We ran HSE06 on r2SCAN geometries on an O atom (bonded to 2 Ga and 1 Zn; 2.95 Å from the defect) at an O vacancy holding one H (charge +1; as H on metal; the missing O was bonded to 2 Ga and 1 Zn; nearest metals Ga at 1.7 Å, Zn at 2.0 Å, Ga at 2.9 Å, Zn at 3.1 Å and Ga at 3.4 Å) in amorphous Ga-Zn oxide (Ga:Zn = 1:5) (remark: such values missed their lab check; a learned potential made the glass) and found that its quadrupole coupling C_Q of ¹⁷O is 5.11 MHz. When an O atom (bonded to 4 In; 2.93 Å from the defect) at an O vacancy with one H 2.1 Å away (charge -1; as H on metal; the missing O was bonded to 3 In; the metals nearest to the vacant site are In at 1.7 Å, In at 1.8 Å, In at 2.2 Å, In at 3.6 Å and In at 3.9 Å) in amorphous In-Zn oxide (In:Zn = 5:1) is calculated with DFT (r2SCAN) (remark: such values missed their lab check; a learned potential made the glass; the structure isn't a minimum in HSE06; metals trap two of the electrons, and in HSE06 such forms are almost never as stable as charge +1), the quadrupole coupling C_Q of ¹⁷O is 1.72 MHz and the field-gradient asymmetry η is 0.80. When an O atom (bonded to 4 In; 3.82 Å from the defect) at interstitial H (charge -1; as a hydroxyl; nearest metals In at 2.6 Å, In at 2.7 Å, In at 2.7 Å, In at 2.9 Å and In at 3.5 Å) in In₂O₃ in the amorphous state is calculated with DFT (r2SCAN) (remark: such values missed their lab check; a learned potential made the glass; it may ionize in a larger cell; metals trap two of the electrons, and in HSE06 such forms are almost never as stable as charge +1; includes a lasting rearrangement of the glass), the quadrupole coupling C_Q of ¹⁷O is 2.42 MHz and the field-gradient asymmetry η is 0.56. When an O atom (bonded to 1 In and 3 Zn at 1.97 to 2.10 Å) in In-Zn-O in the amorphous phase (In:Zn at. ratio 1:2) (defect-free, quenched sample 5) is calculated with r2SCAN with semicore states (remark: such values missed their lab check; a learned potential made the glass), the quadrupole coupling C_Q of ¹⁷O is -1.62 MHz. When an O atom (bonded to 3 Ga; 3.38 Å from the defect) at an O vacancy with one H 2.2 Å away (charge -1; as H on metal; the missing O was bonded to 2 Ga and 1 Zn; the metals nearest to the vacant site are Ga at 1.6 Å, Ga at 1.7 Å, Zn at 2.4 Å, Ga at 3.0 Å and Ga at 3.1 Å) in Ga-Zn-O in the amorphous phase (Ga:Zn at. ratio 5:1) is calculated with DFT (r2SCAN) (remark: such values missed their lab check; a learned potential made the glass; metals trap two of the electrons), the quadrupole coupling C_Q of ¹⁷O is 4.90 MHz and the field-gradient asymmetry η is 0.76. We ran LAK on r2SCAN geometries on an O atom (bonded to 1 In and 2 Zn at 1.82 to 2.14 Å) in amorphous phase of In-Ga-Zn-O with 1:1:2 cation stoichiometry (defect-free, quenched sample 8) (remark: such values missed their lab check; a learned potential made the glass) and found that its quadrupole coupling C_Q of ¹⁷O is 3.50 MHz. When an O atom (bonded to 3 Ga; 3.23 Å from the defect) at an O vacancy (charge 0; the missing O was bonded to 2 Ga and 1 Zn; nearest metals Ga at 1.5 Å, Ga at 1.6 Å, Zn at 3.3 Å, Ga at 3.3 Å and Ga at 3.5 Å) in Ga-Zn-O in the amorphous phase (Ga:Zn at. ratio 2:1) is calculated with DFT (r2SCAN) (remark: such values missed their lab check; a learned potential made the glass; the sign means little, as η is near 1), the quadrupole coupling C_Q of ¹⁷O is 4.77 MHz and the field-gradient asymmetry η is 0.95. We ran DFT (r2SCAN) on an O atom (bonded to 1 In and 4 Zn; to 1 In and 3 Zn without the defect; 2.82 Å from the defect) at an O vacancy (charge 0; the missing O was bonded to 1 Ga and 3 Zn; nearest metals Zn at 1.2 Å, Ga at 1.4 Å, Zn at 3.0 Å, Zn at 3.2 Å and Ga at 3.2 Å) in amorphous phase of In-Ga-Zn-O with 1:3:2 cation stoichiometry (remark: such values missed their lab check; a learned potential made the glass; includes a lasting rearrangement of the glass) and found that its quadrupole coupling C_Q of ¹⁷O is 2.56 MHz and its field-gradient asymmetry η is 0.44. We ran DFT (r2SCAN) on an O atom (bonded to 1 In and 2 Ga; 3.61 Å from the defect) at an O vacancy (charge 0; the missing O was bonded to 3 Ga; nearest metals Ga at 1.9 Å, Ga at 2.2 Å, Ga at 2.4 Å, Ga at 2.6 Å and Ga at 3.9 Å) in amorphous In-Ga oxide (In:Ga = 1:5) (remark: such values missed their lab check; a learned potential made the glass) and found that its quadrupole coupling C_Q of ¹⁷O is 4.41 MHz and its field-gradient asymmetry η is 0.20. We ran LAK on r2SCAN geometries on an O atom (bonded to 3 Ga and 1 Zn; to 1 In and 2 Ga without the defect; 2.60 Å from the defect) at interstitial H (charge -1; as H on metal; nearest metals In at 1.8 Å, Ga at 2.2 Å, Ga at 2.5 Å, Ga at 2.7 Å and In at 2.8 Å) in amorphous In-Ga-Zn oxide (In:Ga:Zn = 1:4:1) (remark: such values missed their lab check; a learned potential made the glass; usually not the lowest form at this charge; includes a lasting rearrangement of the glass) and found that its quadrupole coupling C_Q of ¹⁷O is -3.17 MHz. We ran DFT (r2SCAN) on an O atom (bonded to 1 In and 3 Zn; 2.91 Å from the defect) at an O vacancy (charge +2; the missing O was bonded to 3 In and 1 Zn; nearest metals In at 2.2 Å, Zn at 2.4 Å, In at 2.4 Å, In at 2.5 Å and Zn at 2.8 Å) in amorphous In-Ga-Zn oxide (In:Ga:Zn = 2:1:3) (remark: such values missed their lab check; a learned potential made the glass; the sign means little, as η is near 1) and found that its quadrupole coupling C_Q of ¹⁷O is 2.60 MHz and its field-gradient asymmetry η is 0.96. We ran DFT (r2SCAN) on an O atom (bonded to 3 In; 3.50 Å from the defect) at interstitial H (charge -1; as H on metal; nearest metals In at 1.8 Å, In at 1.9 Å, In at 2.7 Å, In at 3.0 Å and Zn at 3.2 Å) in amorphous phase of In-Ga-Zn-O with 3:2:1 cation stoichiometry (remark: such values missed their lab check; a learned potential made the glass; usually not the lowest form at this charge) and found that its quadrupole coupling C_Q of ¹⁷O is 2.69 MHz and its field-gradient asymmetry η is 0.50. We ran LAK on r2SCAN geometries on an O atom (bonded to 3 Ga; 3.11 Å from the defect) at an O vacancy holding two H (charge 0; as two H on metals; the missing O was bonded to 2 Ga and 1 Zn; nearest metals Ga at 1.8 Å, Ga at 1.9 Å, Zn at 2.4 Å, Zn at 2.6 Å and Ga at 3.4 Å) in Ga-Zn-O in the amorphous phase (Ga:Zn at. ratio 1:1) (remark: such values missed their lab check; a learned potential made the glass; includes a lasting rearrangement of the glass) and found that its quadrupole coupling C_Q of ¹⁷O is 4.79 MHz. When an O atom (bonded to 1 In, 1 Ga and 1 Zn; to 1 In, 2 Ga and 1 Zn without the defect; 2.37 Å from the defect) at an O vacancy (charge +2; the missing O was bonded to 2 In, 1 Ga and 1 Zn; nearest metals Zn at 2.2 Å, Ga at 2.3 Å, In at 2.5 Å, In at 2.5 Å and Ga at 3.2 Å) in amorphous phase of In-Ga-Zn-O with 4:1:1 cation stoichiometry is calculated with HSE06 on r2SCAN geometries (remark: such values missed their lab check; a learned potential made the glass; includes a lasting rearrangement of the glass), the quadrupole coupling C_Q of ¹⁷O is 3.60 MHz. We ran LAK on r2SCAN geometries on an O atom (bonded to 2 In and 2 Ga at 1.94 to 2.21 Å) (the higher in coupling of 2 such) in In-Ga-O in the amorphous phase (In:Ga at. ratio 1:1) (defect-free, quenched sample 8) (remark: such values missed their lab check; a learned potential made the glass) and found that its quadrupole coupling C_Q of ¹⁷O is 2.67 MHz. When an O atom (bonded to 3 In and 1 Zn; 2.72 Å from the defect) at an O vacancy holding one H (charge +1; as H on metal; the missing O was bonded to 3 In and 1 Zn; nearest metals In at 1.8 Å, Zn at 2.0 Å, In at 2.2 Å, Ga at 3.5 Å and Zn at 3.7 Å) in amorphous In-Ga-Zn oxide (In:Ga:Zn = 2:1:2) is calculated with LAK on r2SCAN geometries (remark: such values missed their lab check; a learned potential made the glass; includes a lasting rearrangement of the glass), the quadrupole coupling C_Q of ¹⁷O is -2.31 MHz.